Simulation summary

| crystal | space group | functional | remark | enthalpy of mixing ΔH_mix from the I41/amd end members HfSiO4 and HfGeO4 [meV per atom] |
|---|---|---|---|---|
| GeHf2O8Si | I-4m2 | HSE06 hybrid DFT | doubtful: it includes the strain energy of another functional's geometry | 5.954 |